{"compound": "amorphous In-Ga-Zn oxide (In:Ga:Zn = 1:3:2)", "system": "13 O atoms (those within 4 Å of the defect) at an O vacancy (charge +2; the missing O was bonded to 3 Ga; nearest metals Ga at 1.9 Å, Ga at 2.1 Å, Ga at 2.4 Å, Ga at 3.3 Å and Ga at 3.3 Å)", "method": "r2SCAN meta-GGA", "remark": "not checked against measurements; a learned potential made the glass; includes a lasting rearrangement of the glass; without the cell's charged background, about 0.2 eV higher per unit of positive charge", "mean initial-state O 1s binding-energy shift (relative to the same atoms without the defect) [eV]": 0.02}
{"compound": "amorphous indium gallium zinc oxide with an atomic ratio of In:Ga:Zn = 5:1:3", "system": "11 O atoms (those within 4 Å of the defect) at an O vacancy (charge +2; the missing O was bonded to 3 In and 1 Zn; nearest metals Zn at 2.1 Å, In at 2.5 Å, In at 2.6 Å, In at 2.8 Å and Zn at 3.1 Å)", "method": "r2SCAN meta-GGA", "remark": "not checked against measurements; a learned potential made the glass; includes a lasting rearrangement of the glass; without the cell's charged background, about 0.2 eV higher per unit of positive charge", "mean initial-state O 1s binding-energy shift (relative to the same atoms without the defect) [eV]": -0.12}
{"compound": "amorphous indium gallium zinc oxide with an atomic ratio of In:Ga:Zn = 3:2:1", "system": "11 O atoms (those within 4 Å of the defect) at an O vacancy (charge +2; the missing O was bonded to 1 In, 2 Ga and 1 Zn; nearest metals In at 2.3 Å, Ga at 2.3 Å, Ga at 2.4 Å, Zn at 2.9 Å and Ga at 3.0 Å)", "method": "r2SCAN meta-GGA", "remark": "not checked against measurements; a learned potential made the glass; without the cell's charged background, about 0.2 eV higher per unit of positive charge", "mean initial-state O 1s binding-energy shift (relative to the same atoms without the defect) [eV]": 0.16}
{"compound": "amorphous In-Zn oxide (In:Zn = 2:1)", "system": "14 O atoms (those within 4 Å of the defect) at an O vacancy holding one H (charge -1; as H on metal; the missing O was bonded to 3 In and 1 Zn; nearest metals In at 1.9 Å, In at 2.1 Å, In at 2.6 Å, Zn at 2.7 Å and In at 2.9 Å)", "method": "r2SCAN meta-GGA", "remark": "not checked against measurements; a learned potential made the glass; it may ionize in a larger cell; metals trap two of the electrons, and in HSE06 such forms are almost never as stable as charge +1; without the cell's charged background, about 0.2 eV higher per unit of positive charge", "mean initial-state O 1s binding-energy shift (relative to the same atoms without the defect) [eV]": -0.08}
{"compound": "a-GaZnO (Ga:Zn = 5:1)", "system": "102 O atoms, melt-quench model no. 8, without defects", "method": "r2SCAN meta-GGA", "remark": "not checked against measurements; a learned potential made the glass", "mean initial-state O 1s binding-energy shift (of the 33 bonded to 2 Ga and 1 Zn, relative to the mean of all) [eV]": -0.18, "mean initial-state O 1s binding-energy shift (of the 7 bonded to 2 Ga and 2 Zn, relative to the mean of all) [eV]": 0.17, "mean initial-state O 1s binding-energy shift (of the 51 bonded to 3 Ga, relative to the mean of all) [eV]": 0.08, "mean initial-state O 1s binding-energy shift (of the 4 bonded to 3 Ga and 1 Zn, relative to the mean of all) [eV]": 0.28, "mean initial-state O 1s binding-energy shift (of the 5 bonded to 4 Ga, relative to the mean of all) [eV]": 0.12}
{"compound": "am-Ga₂O₃", "system": "13 non-hydroxyl O atoms (those within 4 Å of the defect) at interstitial H (charge -1; as a hydroxyl; nearest metals Ga at 2.5 Å, Ga at 2.5 Å, Ga at 2.8 Å, Ga at 2.9 Å and Ga at 3.1 Å)", "method": "r2SCAN meta-GGA", "remark": "not checked against measurements; a learned potential made the glass; metals trap two of the electrons; without the cell's charged background, about 0.2 eV higher per unit of positive charge", "mean initial-state O 1s binding-energy shift (relative to the same atoms without the defect) [eV]": -0.24}
{"compound": "a-InGaO (In:Ga = 1:2)", "system": "12 O atoms (those within 4 Å of the defect) at interstitial H (charge -1; as H on metal; nearest metals Ga at 1.5 Å, Ga at 1.9 Å, Ga at 2.8 Å, In at 3.0 Å and Ga at 3.1 Å)", "method": "r2SCAN meta-GGA", "remark": "not checked against measurements; a learned potential made the glass; usually not the lowest form at this charge; without the cell's charged background, about 0.2 eV higher per unit of positive charge", "mean initial-state O 1s binding-energy shift (relative to the same atoms without the defect) [eV]": -0.02}
{"compound": "a-InZnO (In:Zn = 5:1)", "system": "12 O atoms (those within 4 Å of the defect) at interstitial H (charge -1; as H on metal; nearest metals In at 1.8 Å, In at 2.1 Å, In at 2.8 Å, In at 3.1 Å and In at 3.2 Å)", "method": "r2SCAN meta-GGA", "remark": "not checked against measurements; a learned potential made the glass; usually not the lowest form at this charge; without the cell's charged background, about 0.2 eV higher per unit of positive charge", "mean initial-state O 1s binding-energy shift (relative to the same atoms without the defect) [eV]": -0.15}
{"compound": "amorphous indium gallium zinc oxide with an atomic ratio of In:Ga:Zn = 2:3:1", "system": "13 O atoms (those within 4 Å of the defect) at an O vacancy (charge +2; the missing O was bonded to 4 In; nearest metals In at 2.0 Å, In at 2.3 Å, In at 2.3 Å, In at 2.4 Å and Ga at 3.8 Å)", "method": "r2SCAN meta-GGA", "remark": "not checked against measurements; a learned potential made the glass; includes a lasting rearrangement of the glass; without the cell's charged background, about 0.2 eV higher per unit of positive charge", "mean initial-state O 1s binding-energy shift (relative to the same atoms without the defect) [eV]": 0.15}
{"compound": "a-InGaO (In:Ga = 2:1)", "system": "11 non-hydroxyl O atoms (those within 4 Å of the defect) at interstitial H (charge -1; as a hydroxyl; nearest metals In at 2.6 Å, In at 2.8 Å, In at 2.8 Å, In at 2.8 Å and Ga at 2.8 Å)", "method": "r2SCAN meta-GGA", "remark": "not checked against measurements; a learned potential made the glass; metals trap two of the electrons, and in HSE06 such forms are almost never as stable as charge +1; includes a lasting rearrangement of the glass; without the cell's charged background, about 0.2 eV higher per unit of positive charge", "mean initial-state O 1s binding-energy shift (relative to the same atoms without the defect) [eV]": -0.04}
{"compound": "a-GaZnO (Ga:Zn = 1:5)", "system": "12 O atoms (those within 4 Å of the defect) at an O vacancy (charge 0; the missing O was bonded to 2 Ga and 1 Zn; nearest metals Ga at 1.6 Å, Ga at 1.8 Å, Zn at 2.5 Å, Zn at 3.0 Å and Zn at 3.4 Å)", "method": "r2SCAN meta-GGA", "remark": "not checked against measurements; a learned potential made the glass", "mean initial-state O 1s binding-energy shift (relative to the same atoms without the defect) [eV]": 0.03}
{"compound": "a-InGaO (In:Ga = 3:1)", "system": "13 non-hydroxyl O atoms (those within 4 Å of the defect) at interstitial H (charge -1; as a hydroxyl; nearest metals Ga at 2.3 Å, Ga at 2.4 Å, In at 2.8 Å, In at 3.0 Å and In at 3.1 Å)", "method": "r2SCAN meta-GGA", "remark": "not checked against measurements; a learned potential made the glass; it may ionize in a larger cell; metals trap two of the electrons, and in HSE06 such forms are almost never as stable as charge +1; without the cell's charged background, about 0.2 eV higher per unit of positive charge", "mean initial-state O 1s binding-energy shift (relative to the same atoms without the defect) [eV]": -0.01}
{"compound": "a-GaZnO (Ga:Zn = 1:1)", "system": "10 O atoms (those within 4 Å of the defect) at an O vacancy holding one H (charge -1; as H on metal; the missing O was bonded to 1 Ga and 2 Zn; nearest metals Ga at 1.7 Å, Zn at 2.0 Å, Zn at 2.3 Å, Zn at 2.8 Å and Ga at 3.6 Å)", "method": "r2SCAN meta-GGA", "remark": "not checked against measurements; a learned potential made the glass; it may ionize in a larger cell; metals trap two of the electrons; without the cell's charged background, about 0.2 eV higher per unit of positive charge", "mean initial-state O 1s binding-energy shift (relative to the same atoms without the defect) [eV]": 0.17}
{"compound": "a-InZnO (In:Zn = 1:1)", "system": "19 O atoms (those within 4 Å of the defect) at an O vacancy with one H 2.0 Å away (charge -1; as H on metal; the missing O was bonded to 3 In and 1 Zn; the metals nearest to the vacant site are Zn at 1.5 Å, In at 2.0 Å, In at 2.3 Å, In at 2.8 Å and In at 3.0 Å)", "method": "r2SCAN meta-GGA", "remark": "not checked against measurements; a learned potential made the glass; it may ionize in a larger cell; metals trap two of the electrons, and in HSE06 such forms are almost never as stable as charge +1; without the cell's charged background, about 0.2 eV higher per unit of positive charge", "mean initial-state O 1s binding-energy shift (relative to the same atoms without the defect) [eV]": -0.11}
{"compound": "a-InGaO (In:Ga = 1:5)", "system": "13 non-hydroxyl O atoms (those within 4 Å of the defect) at interstitial H (charge +1; as a hydroxyl; nearest metals Ga at 2.3 Å, Ga at 2.5 Å, Ga at 2.6 Å, Ga at 2.7 Å and Ga at 2.9 Å)", "method": "r2SCAN meta-GGA", "remark": "not checked against measurements; a learned potential made the glass; without the cell's charged background, about 0.2 eV higher per unit of positive charge", "mean initial-state O 1s binding-energy shift (relative to the same atoms without the defect) [eV]": 0.21}
{"compound": "amorphous indium gallium zinc oxide with an atomic ratio of In:Ga:Zn = 1:1:4", "system": "12 O atoms (those within 4 Å of the defect) at an O vacancy holding one H (charge +1; as H on metal; the missing O was bonded to 1 Ga and 2 Zn; nearest metals Ga at 1.8 Å, Zn at 2.1 Å, Zn at 2.8 Å, Zn at 3.2 Å and Zn at 3.3 Å)", "method": "r2SCAN meta-GGA", "remark": "not checked against measurements; a learned potential made the glass; without the cell's charged background, about 0.2 eV higher per unit of positive charge", "mean initial-state O 1s binding-energy shift (relative to the same atoms without the defect) [eV]": 0.14}
{"compound": "amorphous indium gallium zinc oxide with an atomic ratio of In:Ga:Zn = 2:1:3", "system": "13 O atoms (those within 4 Å of the defect) at an O vacancy holding one H (charge -1; as H on metal; the missing O was bonded to 2 In, 1 Ga and 1 Zn; nearest metals In at 2.0 Å, In at 2.2 Å, Zn at 2.5 Å, Ga at 3.0 Å and Zn at 3.1 Å)", "method": "r2SCAN meta-GGA", "remark": "not checked against measurements; a learned potential made the glass; metals trap two of the electrons, and in HSE06 such forms are almost never as stable as charge +1; without the cell's charged background, about 0.2 eV higher per unit of positive charge", "mean initial-state O 1s binding-energy shift (relative to the same atoms without the defect) [eV]": -0.02}
{"compound": "amorphous indium gallium zinc oxide with an atomic ratio of In:Ga:Zn = 3:1:1", "system": "11 O atoms (those within 4 Å of the defect) at an O vacancy (charge 0; the missing O was bonded to 1 In and 2 Ga; nearest metals In at 1.5 Å, Ga at 1.6 Å, Ga at 2.4 Å, Zn at 2.7 Å and In at 3.4 Å)", "method": "r2SCAN meta-GGA", "remark": "not checked against measurements; a learned potential made the glass", "mean initial-state O 1s binding-energy shift (relative to the same atoms without the defect) [eV]": 0.08}
{"compound": "am-InGaZnO₄", "system": "11 O atoms (those within 4 Å of the defect) at interstitial H (charge -1; as H on metal; nearest metals Ga at 1.7 Å, Zn at 1.7 Å, Zn at 2.7 Å, Ga at 3.3 Å and Ga at 3.3 Å)", "method": "r2SCAN meta-GGA", "remark": "not checked against measurements; a learned potential made the glass; usually not the lowest form at this charge; includes a lasting rearrangement of the glass; without the cell's charged background, about 0.2 eV higher per unit of positive charge", "mean initial-state O 1s binding-energy shift (relative to the same atoms without the defect) [eV]": -0.16}
{"compound": "a-GaZnO (Ga:Zn = 2:1)", "system": "15 O atoms (those within 4 Å of the defect) at an O vacancy holding one H (charge -1; as H on metal; the missing O was bonded to 2 Ga and 1 Zn; nearest metals Ga at 1.4 Å, Zn at 1.8 Å, Ga at 2.2 Å, Ga at 3.1 Å and Ga at 3.2 Å)", "method": "r2SCAN meta-GGA", "remark": "not checked against measurements; a learned potential made the glass; metals trap two of the electrons; without the cell's charged background, about 0.2 eV higher per unit of positive charge", "mean initial-state O 1s binding-energy shift (relative to the same atoms without the defect) [eV]": 0.00}
{"compound": "amorphous indium gallium zinc oxide with an atomic ratio of In:Ga:Zn = 2:1:1", "system": "12 non-hydroxyl O atoms (those within 4 Å of the defect) at interstitial H (charge -1; as a hydroxyl; nearest metals In at 2.4 Å, Ga at 2.5 Å, In at 2.8 Å, In at 2.8 Å and In at 3.2 Å)", "method": "r2SCAN meta-GGA", "remark": "not checked against measurements; a learned potential made the glass; it may ionize in a larger cell; metals trap two of the electrons, and in HSE06 such forms are almost never as stable as charge +1; includes a lasting rearrangement of the glass; without the cell's charged background, about 0.2 eV higher per unit of positive charge", "mean initial-state O 1s binding-energy shift (relative to the same atoms without the defect) [eV]": -0.04}
{"compound": "amorphous indium gallium zinc oxide with an atomic ratio of In:Ga:Zn = 3:1:2", "system": "11 O atoms (those within 4 Å of the defect) at an O vacancy holding one H (charge +1; as H on metal; the missing O was bonded to 3 In and 1 Ga; nearest metals Ga at 1.9 Å, In at 2.2 Å, In at 2.3 Å, In at 2.7 Å and Zn at 3.0 Å)", "method": "r2SCAN meta-GGA", "remark": "not checked against measurements; a learned potential made the glass; without the cell's charged background, about 0.2 eV higher per unit of positive charge", "mean initial-state O 1s binding-energy shift (relative to the same atoms without the defect) [eV]": 0.09}